DFT results

gaseous IrCp(CO)(PF3) (name: carbonyl(cyclopentadienyl)(trifluorophosphine)iridium) was studied in PBE0-D3(BJ)//ωB97X-D3(BJ) (remark: not checked against measurements), where its vertical ionization energy equals 7.74 eV, its adiabatic IE equals 7.38 eV, its adiabatic electron affinity Eea equals 0.43 eV and its VDE (anion) equals 1.57 eV. Within rev-vdW-DF2, the elementary step Al(C2H5)3* → Al(C2H5)2* + C2H5* over the Al termination of Al3Ti(110) in the presence of preadsorbed iodine (6.4 atoms/nm²) (1.4 nm² cell) (remark: this method missed its lab check on clean surfaces' barriers; the barrier may be too high, as the path starts above the reactants' lowest state) is found to have a forward activation barrier from the adsorbed reactant of 1.88 eV and an apparent activation barrier, referenced to the gas-phase reactant of 1.14 eV. Within r2SCAN, Pca2₁ Hf0.5Zr0.5O2 with 12.5% Sm on cation sites, compensated by vacancies on 3.12% of O sites (stress-free, one quasi-random Hf14Zr14Sm4O62 cell) (remark: the polar phase is strongly distorted) is found to have a mean static dielectric constant at fixed strain of 28.2, a long-axis (a) static dielectric constant, strain-clamped of 22.5, a static dielectric constant along b at fixed strain of 29.4 and a polar-axis (c) static dielectric constant, strain-clamped of 32.7. Within RPBE on r2SCAN+rVV10 geometries, one Zn atom on free-standing graphene with a four-atom hole (one C and its three neighbours) whose 6 rim atoms each carry one H (remark: not checked against measurements) is found to have a barrier to cross the sheet from its landing position of 1.66 eV. Within a mean-field microkinetic model on rev-vdW-DF2 (worse than guessing on published processes), the Ru(acac)2(CO)2/Al(CH3)3 thermal ALD process for Ru on Ru(0001) (doses: 10 Pa for 2 s then 100 Pa for 10 s, with 5 s purges, acac: acetylacetonate) (remark: this model missed its lab check; the model has no sink for the precursor's carbon, so any that stays limits growth; no growth of Ru, with solid C favoured; that may be false, as this functional puts deposition too far uphill) is found to have a net Ru atom uptake per ALD cycle at 100 °C of 0.00 atoms/nm² and a net Ru atom uptake per ALD cycle at 200 °C of 0.00 atoms/nm². Within r2SCAN with half a core hole, an O atom (neighbours Ga at 1.78 Å (which has 4 O), Ga at 1.91 Å (5 O), In at 2.15 Å (6 O)) in In-Ga-Zn oxide (amorphous, 2:1:2 metal atomic ratio) (defect-free, quenched sample 4, 1 eV broadening, energy scale calibrated to ZnO's measured peak) (remark: not checked against measurements; a learned potential made the glass) is found to have an O K-edge absorption cross section at the 1st of 3 peaks of 0.97 Mb, an O K-edge XAS peak cross-section (peak 2 of 3) of 1.03 Mb and a photoabsorption cross-section σ at the 3rd of 3 O K-edge peaks of 0.96 Mb. Within LAK + Boltzmann transport with a constant relaxation time, tetragonal Ga3Ti2 (P4/m) (r2SCAN structure) (remark: the same calculation in r2SCAN missed its lab check on Hall coefficients for a constant mean free path; the mean Hall coefficient's sign depends on the scattering that is assumed) is found to have a low-field Hall coefficient R0 for H ∥ a at T = 295 K of 1.30 ×10⁻¹⁰ m³/C, an ordinary Hall resistivity per unit field ρH/B at 295 K for weak B along c (negative for electron-like conduction) of -0.944 ×10⁻¹⁰ m³/C and an ordinary RH at 295 K (low-field limit, directional average, negative if electron-like) of 0.554 ×10⁻¹⁰ m³/C. The reaction Mo(PhEt)2 → C16H19Mo* + H* (by C-H scission; Mo(PhEt)2 = bis(ethylbenzene)molybdenum) at a full inhibitor layer of (dimethylamino)trimethylsilane (bound by SiMe3(NMe2) → SiC5H14N* + ½ H2; 2.0 per nm²), less one molecule per cell, on Mo (110), bare (1.54 nm² cell, gas at 10 Pa) was studied in transition-state theory on rev-vdW-DF2//r2SCAN+rVV10 (remark: not checked against measurements; a structure isn't fully relaxed; assumes that the H is carried off; with estimated vibrations), where its log10 of the site-normalized net reaction rate in s⁻¹ at 150 °C, with competing channels neglected equals 4.2, its log10 of the site-normalized net reaction rate in s⁻¹ at 250 °C, with competing channels neglected equals 4.1 and its log10 of the site-normalized net reaction rate in s⁻¹ at 350 °C, with competing channels neglected equals 4.1. Within B3LYP-D4/C-PCM, the first activated complex formed when an aqueous HF2⁻ ion breaks the silicon–oxygen bond of the SiO2 model compound Si(OH)3-OSi(OH)3 (6 further explicit waters, etchant at 1 mol/L, associative path; at this point: Si-F forms) is found to have a r(Si–O_leaving) of 1.641 Å, an abs(ν_imag) of 184 cm⁻¹, an interatomic distance r(Si-F) for the developing bond of 2.161 Å and an angle between the forming bond and the leaving-group bond of 81 °. Within RPBE on rescaled rev-vdW-DF2 geometries, substitutional Ga on one Si site 3.2 Å below the Si-terminated Mo3Si(110) surface (remark: the same calculation in rev-vdW-DF2 missed its lab check on pure metals) is found to have a substitution energy E_sub with GaH3 gas minus 3/2 H2 as the Ga reservoir and solid Si as the Si reservoir of -0.56 eV. Within r2SCAN+rVV10//rev-vdW-DF2, the surface reaction SiI3N(C(CH3)(NCH3))(CH3)(ads) → Me-amd(ads) + SiI3(ads) on NiSi2(111) (Si termination) (Me-amd: N,N'-dimethylacetamidinate) (remark: not checked against measurements; a lower, chelated state may have been missed) is found to have a ΔE_rxn (species adsorbed separately) of -1.62 eV. WF6 adsorption on OH- and H-covered Ge(100)-2×1, one OH and one H per dimer, all OH on the same side of the row (coverage 0.78 per nm², intact) was studied in r2SCAN+rVV10, where its shortest bond from adsorbate W to surface O equals 2.10 Å, its shortest donor-H-to-acceptor distance in O-H···F hydrogen bonds from the surface equals 2.02 Å and its maximum change in W–F bond length upon adsorption equals 0.096 Å.